rev-vdW-DF2 on r²SCAN+rVV10 geometries predicts that the reaction Si-N + NH3 → Si-NH2 + H-N of one molecule with one Si-N bond in amorphous-phase Si3N4 (lowest among the bonds of this kind examined) (remark: barely checked against measurements; a learned potential made the glass; probably about 0.2 eV too low, to judge by coupled cluster on molecules; the attacked bond doesn't fully break) has a transition-state energy (relative to the free gas and the empty glass) of 0.63 eV.